Computed values

- beta′-TaRu, +1.5% strain applied along the [001] axis: r²SCAN reflectance at 589 nm 50.69 %, refractive index at 589 nm 4.013, extinction coefficient at 589 nm 2.724, refractive index at 193 nm 1.460
- ZrTa4Mo (space group Amm2), +3% biaxial strain in the (010) plane: r²SCAN lattice constant a 4.887 Å, lattice constant b 3.164 Å, lattice constant c 14.48 Å, density 13.52 g/cm³, mean distance to the nearest neighbour 2.798 Å, shortest distance from Ta to its first shell of neighbours 2.768 Å
- Ru8Ni (space group I4/mmm): HSE06 formation energy 0.17 eV per atom
- cadmium lead tin sulfide (CdPb2SnS4) (space group C2/m), keeping the MgPb2SnS4 lattice: LC-ωPBE (remark: doubtful: the step to a band edge, which was taken from another method's bands, may not hold here) calculated band gap 4.41 eV
- C6H4BrNO (space group P2_1/c), under 6 GPa: r2SCAN+D3(BJ) calculated smallest direct gap 2.677 eV
- tungsten titanium chromium carbide (WTiCrC3) (space group P3m1): GGA-PBEsol volume 9.6 Å³ per atom
- cesium gold sulfide (CsAuS2) (space group Cmcm): TPSS hole mass (harmonic mean over directions) 1.185 m_e
- AgAlSiO4 (space group I-4): GGA-PBEsol static dielectric constant 6.5
- Zr2GeP3 (space group P-4m2): TASK density of states within about 0.2 eV of the Fermi level 0.276 states/eV per atom
- Bi3SbSe2Te4 (space group Pm), -2% (010) biaxial strain: r2SCAN50 calculated band gap 1.94 eV
- ε1-Cu3Ge (space group Pmmn), +2% (001) biaxial strain: r²SCAN volume 12.6 Å³ per atom
- PdPt3GeSi3 (space group R3m): PET-OMat-S (machine-learned potential) volume 15.5 Å³ per atom
- Rh3Zn2Sb (space group P-3m1), -2.4% uniaxial strain along [11-20]: r²SCAN lattice constant a 4.397 Å, lattice constant c 5.345 Å, density 10.69 g/cm³, mean distance to the nearest neighbour 2.596 Å, shortest distance from Sb to its first shell of neighbours 2.640 Å, longest distance from Sb to its first shell of neighbours 2.672 Å
- intermetallic Mn6Fe3Co2Ni (space group Cm), ordered, space group Cm, 33% unlike pairs: GGA-PBEsol density of states within about 0.4 eV of the Fermi level 1.320 states/eV per atom, energy relative to the Cm order with 67% unlike pairs -0.362 meV/atom
- Cs2MnF4 (space group I4/mmm): GGA-PBEsol shear modulus (Hill average) 14.42 GPa, Young's modulus (Hill average) 38.08 GPa, largest spin moment on one atom 4.261 μB, Poisson's ratio (Hill average) 0.320, longitudinal speed of sound in a polycrystal 3.339 km/s, transverse speed of sound in a polycrystal 1.718 km/s
- MgZnTe2O8 (space group P2): CHGNet 0.3.0 (machine-learned potential) bulk modulus 106 GPa